Calculated properties

formula & system & method & remark & switching barrier [meV per formula unit] \\
\hline
polar orthorhombic (Pca21) HfO2 with Sc on 3.12% of the cation sites and V on 3.12% of the cation sites & stress-free, one quasi-random Hf30ScVO64 cell, uniform polarization reversal through the tetragonal structure & HSE06 on r2SCAN+rVV10 geometries & not checked against measurements & 49.7 \\